Computed values

Au₃Pd₂Sr (space group P6/mmm, no. 191)
functional: r²SCAN
ΔE_f: -0.5 eV per atom